With RPBE on rescaled r2SCAN geometries, we obtain for a free-standing 0.75 nm thick (100) film of RuAl [Pm-3m] (5 atomic layers, both faces Al-terminated) (remark: this method missed its lab check on elements' work functions) a workfunction ϕ of 3.06 eV. With r2SCAN+rVV10, we obtain for the coherent Ru/Co(100) film-substrate system with Ru strained to an fcc Co substrate (3 ML film) an electronic work function (EWF) of 5.10 eV, a minimum first-layer–substrate Co distance of 2.62 Å, a q_Bader per atom (first layer) of -0.08 e, a layer-resolved Hirshfeld spin moment per atom of the top layer, absolute value of 0.14 μ_B and a d-band center of the top layer relative to the Fermi level of -1.77 eV. Calculations on single W atom on S-deficient freestanding monolayer 1T-TiS₂, one S atom removed from the top surface (adatom arriving from the upper side, at its relaxed position, 47-atom periodic layer) with r2SCAN+rVV10 yield a work function on the adatom side of the sheet of 5.34 eV. With RPBE//r2SCAN+rVV10, we obtain for Cl/Al(110) with 4.4 Cl atoms nm⁻² adsorbed on the originally clean surface (0.90 nm² slab cell) (remark: r2SCAN+rVV10 missed its lab check on level shifts) a vacuum level relative to the Fermi level of 5.02 eV and a ΔWF vs. unmodified surface of 1.00 eV. Calculations on pseudomorphic Al/Ir(110) (1 ML) with r2SCAN+rVV10 yield an electronic work function (EWF) of 3.79 eV, a minimum first-layer–substrate Ir distance of 2.52 Å, a q_Bader per atom (first layer) of 1.82 e and a layer-resolved Hirshfeld spin moment per atom of the top layer, absolute value of 0.00 μ_B. With rev-vdW-DF2, we obtain for (CH₃)₃CN adlayer on Al-terminated Al₃Ta(110) (slab cell with a surface area of 1.86 nm²) (remark: lies above a mixture of thinner and denser layers in rev-vdW-DF2) a Φ(θ = 3.8 nm⁻²) of 2.98 eV. With PBEsol on rescaled r2SCAN geometries, we obtain for an unsupported (100) film with a thickness of 0.5 nm, made of copper dialuminide (CuAl₂) [I4/mcm, no. 140] (5-layer slab, Al-terminated on both sides, outermost Al–Al interlayer spacing 1.09 Å before relaxation) (remark: this method missed its lab check on elements' work functions) a workfunction ϕ of 4.62 eV. With rev-vdW-DF2, we obtain for the (110) facet of CoAl, Al/Co-terminated, with adsorbed CH₃O (slab cell with a surface area of 0.91 nm²) a Φ(θ = 1.1 nm⁻²) of 4.41 eV, a Bader net charge per adsorbed species (mean) at 1.1/nm² of -0.74 e, a Φ(θ = 2.2 nm⁻²) of 3.93 eV, a Bader net charge per adsorbed species (mean) at 2.2/nm² of -0.75 e, a Φ(θ = 4.4 nm⁻²) of 3.12 eV and a Bader net charge per adsorbed species (mean) at 4.4/nm² of -0.77 e. With r2SCAN+rVV10, we obtain for pseudomorphic Mo/Fe(100) (1 ML) an electronic work function (EWF) of 4.58 eV, a minimum first-layer–substrate Fe distance of 2.52 Å, a q_Bader per atom (first layer) of 0.05 e, a layer-resolved Hirshfeld spin moment per atom of the top layer, absolute value of 0.27 μ_B and a d-band center of the top layer relative to the Fermi level of -0.16 eV. Calculations on Al(CH₃) overlayer on Ir(111) (slab cell with a surface area of 1.03 nm²) with rev-vdW-DF2 yield a Φ(θ = 9.7 nm⁻²) of 4.40 eV and a Bader net charge per adsorbed species (mean) at 9.7/nm² of 1.33 e. With r2SCAN, we obtain for a free-standing 0.64 nm thick (100) film of TiN [Fm-3m] (3 atomic layers, with 5.6 N atoms/nm² adsorbed in an ordered layer on the top face) (remark: this method missed its lab check on elements' work functions; the adsorbed layer is unstable against desorbing as molecules) a (Φ_top + Φ_bottom)/2 of 3.71 eV. Calculations on the Ru(0001) surface with a (2×2) quarter-monolayer oxygen overlayer at hcp sites and 11.9 subsequently adsorbed chlorine atoms per nm² (1.01 nm² slab cell) with r2SCAN+rVV10 (remark: a rebuilt layer, which a real surface needn't reach; this method missed its lab check on level shifts) yield a vacuum level relative to the Fermi level of 6.61 eV and a ΔWF vs. unmodified surface of 1.32 eV.